At the r2SCAN level, Ag2Ti (P4/nmm) shows an absorption of a small sphere in water (400 to 700 nm) of 17 μm²/μm³ and an absorption of a small sphere in water (700 to 1350 nm) of 4.5 μm²/μm³.